[rev-vdW-DF2] parallel bilayer of H-MoTe2 in AbA AbA stacking, site order: bottom to top, uppercase = anion (remark: not checked against measurements; sensitive to the choice of valence shells): total energy referenced to the AbA BcB-stacked structure = 91.78 meV per unit cell, interlayer distance between facing atomic planes = 4.170 Å
[rev-vdW-DF2] AA-stacked bilayer WSe2 (parallel, AbA AbA), under -2% biaxial strain, stacking listed bottom to top, anions in uppercase (remark: not checked against measurements; sensitive to the choice of valence shells): total energy referenced to the AbA BcB-stacked structure = 67.57 meV per unit cell, interlayer distance between facing atomic planes = 3.788 Å